Simulation summary

At the r²SCAN+SOC level, NbMoN (Pmn2₁, orthorhombic) shows a D(E) averaged from about 0.2 eV below to about 0.2 eV above E_F of 0.654 states/eV per atom. According to MACE-MPA-0 (machine-learned potential), Sc4Co (I4/m) (+1% biaxial strain in the (100) plane, other dimensions held) (remark: without LO-TO splitting) has a highest optical phonon frequency at Γ of 200 1/cm. At the HSE06+D3(BJ) level, monoclinic diarsenic tritelluride shows a formation energy of -0.01 eV per atom. In the lab, As2Te3 (C2/m) shows a formation enthalpy of -37.7 kJ/mol, or -0.0781 eV/atom (monoclinic, 298.15 K). According to r2SCAN meta-GGA, Ga3As2Sb (P3m1) (on the lattice of In3As2Sb) has an average nearest-neighbour interatomic distance of 2.655 Å and an average distance from the Ga site to its 4 nearest neighbors of 2.713 Å.